First-principles data

[r2SCAN+U] Mn2OF3 in Amm2: mean Mn Bader volume = 8.9 Å^3, mean O Bader volume = 14.1 Å^3, mean F Bader volume = 13.4 Å^3
[r2SCAN+rVV10] C22H10Cl4N2 in P-1: CBM effective mass = 3.10 m_0
[DFT-r2SCAN] Ta4Nb5Pd2 in P-1: G-modulus = 56.2 GPa, elastic modulus (E) = 153 GPa, negative ratio of transverse to axial strain = 0.36, ρ_calc = 12.2 g cm⁻³, modulus of hydrostatic compression = 189 GPa, elastic anisotropy index Aᵁ = 0.06
[DFT-r2SCAN] MnPdAs in Pm: mean atomic volume = 15.8 Å^3/atom
[DFT-HSE06] Mg2Al2Se5 in P-3m1: computed E_gap = 2.14 eV
[r2SCAN+rVV10] ordered Cs0.5Rb0.5Cl3 in P2/m: NN Cl–Cl separation = 2.29 Å, minimum cesium–chlorine bond distance d_min = 3.35 Å, minimum rubidium–chlorine bond distance d_min = 3.35 Å
[DFT-r2SCAN] La3Pt2B2N3 in I4/mmm: orbital-resolved DOS at EF for La 5d (eV⁻¹ per La atom) = 0.33, orbital-resolved DOS at EF for La 4f (eV⁻¹ per La atom) = 0.051, orbital-resolved DOS at EF for Pt 5d (eV⁻¹ per Pt atom) = 0.15, orbital-resolved DOS at EF for B 2p (eV⁻¹ per B atom) = 0.16, orbital-resolved DOS at EF for N 2p (eV⁻¹ per N atom) = 0.069
[DFT-r2SCAN] FeCo2Al8 in Immm: G-modulus = 81.2 GPa, elastic modulus (E) = 202 GPa, negative ratio of transverse to axial strain = 0.24, ρ_calc = 4.33 g cm⁻³, modulus of hydrostatic compression = 128 GPa, elastic anisotropy index Aᵁ = 0.82
[r2SCAN+rVV10] KBaPSe4 in Pnma: minimum phosphorus–selenium bond distance d_min = 2.20 Å, minimum barium–selenium bond distance d_min = 3.24 Å, minimum potassium–selenium bond distance d_min = 3.49 Å
[r2SCAN+rVV10] AgGa4S7 in Pmn2_1: mean Ag Bader volume = 26.4 Å^3, mean Ga Bader volume = 12.5 Å^3, mean S Bader volume = 28.5 Å^3
[DFT-r2SCAN] YTiIr in P4/nmm: occupation n_4d per Y atom = 2.0, band center ε_4d − EF of occupied Y states = -1.92 eV, occupation n_3d per Ti atom = 2.9, band center ε_3d − EF of occupied Ti states = -2.17 eV, occupation n_5d per Ir atom = 8.0, band center ε_5d − EF of occupied Ir states = -3.11 eV
[r2SCAN+rVV10] Hg2SnF6 in P-1: minimum tin–fluorine bond distance d_min = 1.95 Å, minimum mercury–fluorine bond distance d_min = 2.21 Å